Within PET-MAD-S 1.6 (machine-learned potential), the (010) surface of Cs2SrSn2Se4 (C2/m) (6.3 Å film) (remark: doubtful: the cells may differ in a second way, such as a distortion that only some of them made, so their differences needn't come from the stated change) is found to have a surface energy of 0.40 J/m2.

Within r²SCAN, the (001) surface of Pd2Ni (I4/mmm) (16.3 Å film) is found to have a density of states within about 0.2 eV of the Fermi level of 0.996 states/eV per atom, a spin polarisation near the Fermi level of -70.45 % and a largest spin moment on one atom of 1.042 μB.